Calculated properties

| Compound | Symmetry | experiment | Theory | Heat of formation [eV/atom] |
|---|---|---|---|---|
| K3H5S4O16 | P1, no. 1 | - | r2SCAN | -1.53 |
| NbIrSn | F-43m | - | r2SCAN | -0.65 |
| KBa4Bi3O | I4/mcm | - | PBE | -1.27 |
| SrOHBr | P213, no. 198 | - | r2SCAN+rVV10 | -2.21 |
| LiBO2 | C2/c, no. 15 | LiBO2 (P21/c): formation enthalpy = -1032.2 kJ/mol (298.15 K) | r2SCAN+rVV10 | -2.55 |
| K-Au compound KAu | R-3m, no. 166 | - | rev-vdW-DF2 | -0.26 |
| CoBa2SbO6 | C2/m, no. 12 | - | r2SCAN+U | -2.27 |
| Rb2LiCoF6 | P-1 | - | r2SCAN+U | -2.79 |
| rubidium protactinium tantalum selenide (Rb2PaTaSe6) | P21/c, no. 14 | - | r2SCAN+rVV10 | -1.34 |
| sodium neptunium oxide (NaNpO4) | C2/m, no. 12 | - | r2SCAN | -2.54 |
| Li4Sn | R-3m | - | r2SCAN | -0.38 |
| hafnium nickel arsenide (Hf2NiAs2) | P63/mmc, no. 194 | - | r2SCAN | -0.97 |